Calculated properties

| Compound | Space group | Case | Theory | Remark | Conduction band minimum below the vacuum level [eV] | experiment |
|---|---|---|---|---|---|---|
| rubidium hexafluorostannate(10-10) surface | No. 164 | 10.7 Å thick film | r2SCAN | - | 1.69 | - |
| sodium tetrathiostannate(001) surface | No. 114 | 13.9 Å thick film | LDA | - | 4.14 | - |
| Pb$_{2}$Se$_{3}$Sn(11-20) surface | No. 164 | 4.3 Å thick film | RPBE | - | 3.16 | - |
| AgCu$_{3}$O$_{2}$ | - | (0001) thin film, thickness t ≈ 12 Å (ordered-cell indices), Se substitution at the outermost O sites | LDA | - | 4.37 | - |
| tetragonal AGS(110) surface | - | 4.1 Å thick film | PBE0@PBE | - | 3.21 | - |
| SeTeZn$_{2}$(11-20) surface | No. 156 | 6.1 Å thick film | PW91 | - | 3.32 | - |
| alpha-cristobalite silicon dioxide(100) surface | - | 12.7 Å thick film | BLYP | - | 4.45 | SiO2 (amorphous): electron affinity = 0.9 eV (298 K) |
| Cd$_{3}$HgTe$_{5}$Zn(010) surface | No. 8 | 6.8 Å thick film | PBE | - | 3.63 | - |
| In2AlAs3 | I-4m2 | (100) surface, 8.4 Å film | PBE | - | 3.96 | - |
| Sb$_{2}$SnTe$_{4}$ | No. 166 | nanosheet, 1L nanosheet | LDA | - | 4.44 | - |
| PbF2 | P41212 | (001) surface, 10.0 Å film | r2SCAN | - | 2.19 | - |
| NbO$_{5}$V(010) surface | No. 8 | 5.6 Å thick film | LDA | - | 5.49 | - |
| 2H-aluminium phosphide(10-10) surface | - | 6.7 Å thick film | PBE | - | 3.91 | - |
| wurtzite zinc(II) sulfide(11-20) surface | No. 186 | 7.6 Å thick film | PBEsol | - | 3.49 | ZnS (phase not stated): electron affinity = 3.9 eV (300 K) |
| CuPt-ordered GaInP$_{2}$(11-20) surface | - | 8.0 Å thick film | PBE+D3 | - | 3.98 | - |
| GeO$_{4}$Si(100) surface | No. 31 | 7.0 Å thick film | PBE+D3(BJ) | - | 5.89 | - |
| ThCr2Si2-type BaRu2As2 | I4/mmm | (101) surface, 4.0 Å film | r2SCAN | - | 4.15 | - |
| Ge$_{2}$N$_{4}$Si(010) surface | No. 11 | 4.5 Å thick film | PBEsol | - | 5.45 | - |
| α-lead monoxide | - | nanosheet, thickness of 3 layers | r2SCAN | - | 2.32 | - |
| germanium monosulfide | - | neutral S-on-Ge antisite defect in a sheet, simulation box of 32 atoms | HSE06@PBE | doubtful | 3.15 | - |
| antimony(III) selenide | - | nanosheet | PBE | - | 4.45 | - |
| zinc-blende ZnTe(110) surface | - | 10.9 Å thick film | HSEsol | - | 3.40 | ZnTe (zincblende, F-43m): electron affinity = 3.53 eV (300 K) |
| sodium carbide(110) surface | No. 142 | 7.1 Å thick film | PBE | - | 1.56 | - |
| stannous oxide | - | nanosheet | PBEsol | - | 2.55 | - |
| wurtzite indium(III) nitride(11-20) surface | - | 5.3 Å thick film | rSCAN | - | 4.87 | InN (P63mc): electron affinity = 5.7 eV |
| MgO | Fm-3m | (110) surface, 10.5 Å film | r2SCAN | - | 2.27 | MgO (Fm-3m): electron affinity = 1.2 eV |
| Ag2HgSiTe4 | I-42m | (100) surface, 12.6 Å film | HSEsol | - | 4.47 | - |
| fluorite-type barium chloride(111) surface | - | 12.8 Å thick film | r2SCAN | - | 1.34 | - |
| Cd$_{2}$HgSeTe$_{2}$(010) surface | No. 44 | 6.9 Å thick film | LDA | - | 4.20 | - |
| MoS$_{3}$SeW | No. 6 | nanosheet, thickness of 2 layers | r2SCAN+rVV10 | doubtful | 4.44 | - |
| rock-salt silver(I) chloride(001) surface | No. 225 | 8.4 Å thick film | LDA | - | 4.98 | AgCl (Fm-3m): electron affinity = 3 eV |
| N$_{2}$OSiTi(010) surface | No. 9 | 8.7 Å thick film | TPSS | - | 3.25 | - |